DFT results

PBE0-D3(BJ) on r2SCAN+rVV10 geometries predicts that one CO molecule in Si₃₂C₁₆O₄₈H₃₂ model of organosilicate glass (SiCOH) in which one bridge in four is CH₂ (at one cell's bottleneck, in a ring of 7 Si and 7 O atoms, centred 2.46 Å from the nearest atom of the undisturbed glass, closest contact C to O 2.69 Å) (remark: not checked against measurements; the glass is a bond-switching model) has an activation energy of permeability (peak of the lowest-barrier path across the glass, gas-phase reference) of 0.39 eV and a diffusion energy barrier ΔE_diff (top of the easiest pathway through the glass, with the lowest-energy site as zero) of 0.68 eV.

rev-vdW-DF2 on r2SCAN+rVV10 geometries gives one NH3 molecule in amorphous Si₄₀O₄₀N₁₈C₁₀H₁₄ cell representing SiOCN with 11 at.% H (at one cell's bottleneck, in a ring of 7 Si, 2 N and 5 O atoms, centred 1.31 Å from the nearest atom of the undisturbed glass, closest contact H to O 1.53 Å) (remark: not checked against measurements; the glass is a bond-switching model) an activation energy of permeability (peak of the lowest-barrier path across the glass, gas-phase reference) of 1.05 eV and a diffusion energy barrier ΔE_diff (top of the easiest pathway through the glass, with the lowest-energy site as zero) of 1.82 eV.

r2SCAN+rVV10 predicts that one Cl2 molecule in fluorosilicate glass (SiOF) with 7% F (modelled as Si36F8O68) (remark: not checked against measurements; the glass is a bond-switching model) has a 5-cell median of the bottleneck energy on the easiest permeation path through the glass, relative to the permeant in vacuum of 0.90 eV, a zero-point-corrected permeation barrier (maximum along the most favorable pathway through the glass, referenced to the isolated gas-phase species, median of 5 simulation cells) of 0.94 eV, an energy barrier for diffusion along the easiest path through the glass (highest point minus lowest-energy site, median of 5 supercells) of 1.39 eV and an E_top − E_site for diffusion, ZPE included (highest point of the easiest path through the glass above the lowest-energy site, 5-cell median) of 1.41 eV.

rev-vdW-DF2 on r2SCAN+rVV10 geometries gives one Ar atom in low-k organosilicate glass (SiCOH) with a 2:3 CH3:Si ratio (Si₂₇C₁₈O₄₅H₅₄ supercell) (remark: not checked against measurements; the glass is a bond-switching model; in some cells what the saddle joins is unconfirmed, or the top is approximate, as no saddle converged) a 5-cell median of the bottleneck energy on the easiest permeation path through the glass, relative to the permeant in vacuum of 0.26 eV and an energy barrier for diffusion along the easiest path through the glass (highest point minus lowest-energy site, median of 5 supercells) of 0.45 eV.